We ran HSE06 hybrid DFT on the (001) surface of Rb2PaF7 (C2/c) (ending in F over F and Rb, from the bulk band edges) and found that its valence band maximum below the vacuum level is 9.63 eV.